compound, symmetry, case, method, shortest distance from Sn to the nearest Sn [Å], shortest distance from Sn to the nearest Rh [Å], shortest distance from Rh to the nearest Rh [Å]
cubic Rh, "Fm-3m, cubic", "random distribution of Sn on the Rh sublattice, c = 5.8/100 per lattice site", PBEsol, 2.93, 2.61, 2.60